Within r2SCAN, a neutral Rh-on-Ga antisite in RhPdGa (space group I4mm) (27-atom cell, from the pure elements) is found to have a formation enthalpy of 2.20 eV.
A neutral Au vacancy in TiNi4Au (space group F-43m) (24-atom cell, from the pure elements) was studied in LDA (remark: doubtful: it includes the strain energy of another functional's geometry), where its formation enthalpy equals 2.99 eV.
A V_Sc⁰ center (4-fold site) in Sc₄S₃ (space group Cmmm, no. 65) (28-atom cell, Sc-rich) was studied in PBEsol, where its formation enthalpy equals 2.06 eV.
Within r2SCAN+rVV10, a V_Zn⁰ center (site 1 of 2) in Zn₃GaAl₁₂ (space group P4/mmm, no. 123) (32-atom cell, from the pure elements) (remark: doubtful: it includes the strain energy of another functional's geometry) is found to have a formation enthalpy of 0.70 eV.
Within r2SCAN, a V_C⁰ center in a sheet of Ta₂CS₂ (35-atom cell, from the pure elements) (remark: doubtful) is found to have a formation enthalpy of 2.31 eV.
Within PET-OMAD-S (machine-learned potential), a neutral V vacancy (site 4 of 5) in V11Ir (space group C2/m) (24-atom cell, V-rich) is found to have a formation enthalpy of 2.91 eV.
A neutral Sn-on-Ge antisite (site 2 of 2) in SnGe5N8 (space group I-4) (28-atom cell, from the pure elements) was studied in PBEsol, where its formation enthalpy equals 0.54 eV.
A neutral Au-on-La antisite in La2Au3Zn6 (space group P31m) (33-atom cell, from the pure elements) was studied in r2SCAN+D4 (remark: doubtful), where its formation enthalpy equals 2.52 eV.
Within r2SCAN, a V_Ca⁰ center in Ca₂SnBi₄ (space group I4/mmm, no. 139) (28-atom cell, from the pure elements) (remark: doubtful) is found to have a formation enthalpy of 2.36 eV.
Within PBEsol, a V_Pd⁰ center (site 1 of 5) in CrPd₁₄Ag (space group P4/mmm, no. 123) (32-atom cell, from the pure elements) is found to have a formation enthalpy of 1.45 eV.
Within HSE06, a N_P⁰ center (site 1 of 4) in Al₆NP₄As (space group Pm, no. 6) (24-atom cell, from the pure elements) (remark: doubtful: it includes the strain energy of another functional's geometry) is found to have a formation enthalpy of 0.38 eV.
Within PET-OMat-S (machine-learned potential), an In_Au⁰ center (site 1 of 3) in ordered CaAu₂In₀.₅Al₁.₅ (space group P-4m2, no. 115) (30-atom cell, from the pure elements) is found to have a formation enthalpy of 1.14 eV.
Within PBEsol, a neutral Ge vacancy (site 3 of 4) in CaGe2 (space group P-3m1) (36-atom cell, Ge-rich) is found to have a formation enthalpy of 2.13 eV.
Within LDA, an I_Pb⁰ center (8-fold site) in Pb₄F₇I (space group Cmcm, no. 63) (24-atom cell, from the pure elements) (remark: doubtful: it includes the strain energy of another functional's geometry) is found to have a formation enthalpy of 5.63 eV.
Within LDA, a Hᵢ⁰ center in LaAgOSe (space group P4/nmm, no. 129) (32-atom cell, from the pure elements) (remark: doubtful: it includes the strain energy of another functional's geometry) is found to have a formation enthalpy of 1.59 eV.
Within PBEsol, a V_Al⁰ center in LaZnAl (space group Pnma, no. 62) (24-atom cell, from the pure elements) is found to have a formation enthalpy of 1.83 eV.